{"compound": "Cs₃Sm₂TbTe₆", "space_group": "C2/m, monoclinic", "method": "r²SCAN+rVV10", "shortest Tb–Te distance [Å]": 3.11, "shortest Sm–Te distance [Å]": 3.15, "shortest Cs–Te distance [Å]": 3.77}
{"compound": "PtCu2Au8", "space_group": "C2/m", "method": "DFT-r2SCAN", "interband imaginary permittivity ε″ at 3 eV": 8.4, "interband imaginary permittivity ε″ at 5 eV": 5.1}
{"compound": "FeCu₂Zn", "space_group": "P4mm, tetragonal", "method": "DFT-r2SCAN", "reflectivity (450 nm) [%]": 49, "reflectivity (550 nm) [%]": 53, "reflectivity (633 nm) [%]": 62, "reflectivity (650 nm) [%]": 64}
{"compound": "PaIrS4", "space_group": "Cccm", "method": "DFT-r2SCAN", "average partial charge on protactinium by Bader partitioning [e]": 2.32, "average partial charge on iridium by Bader partitioning [e]": 0.54, "average partial charge on sulfur by Bader partitioning [e]": -0.71}